* VOF3 [P-421m]: HSEsol calculated smallest valence-to-conduction band gap at the same k-point 5.135 eV